| Compound | Symmetry | Case | Functional | Remark | Result | measured |
|---|---|---|---|---|---|---|
| YSc2InN4 | I4/mmm | - | PBE0 | - | theoretical largest spacing between adjacent energy levels near the Fermi level 2.342 eV; theoretical energy gap between occupied and unoccupied states 2.342 eV | - |
| Ga5AlN6 | P31m | (10-10) surface, 14.4 Å film | PBE | - | average nearest-neighbor distance 1.914 Å; vertical distance between the film's topmost and bottommost nuclei 12.89 Å; shortest interatomic distance 1.849 Å | - |
| KNiS2 | C2/c | (001) surface, 7.6 Å film | PBE | - | E_vac − E_F 4.9 eV | - |
| V₆GaSi | Pm3̄, No. 200 | copper atom occupying a gallium lattice site, 1 in every 4 substituted | PET-OMAD-S (machine-learned potential) | - | substitution energy E_sub 1.1 eV | - |
| BP (boron phosphide) | I4̄m2, No. 119 | (001) biaxial strain, ε_∥ = +1.6% | HSE03 | - | theoretical largest spacing between adjacent energy levels near the Fermi level 1.475 eV; theoretical energy gap between occupied and unoccupied states 1.475 eV | unstrained BP (zinc blende, F-43m): band gap 2.0 eV |
| Ge₃SiO₈ | C2, No. 5 | indium atom occupying a germanium lattice site (site 2 of 2), 1 in every 6 substituted | r2SCAN | - | substitution energy E_sub 3.6 eV | - |
| MnFe2Co | P4mm | (110) surface, 3.9 Å film | LDA | doubtful: it includes the strain energy of another functional's geometry | γ_surf 3.1 J/m² | - |
| GeSiCSn(112̄0) surface | P3m1, No. 156 | film 7.4 angstroms in thickness | PBEsol | - | γ_surf 0.9 J/m² | - |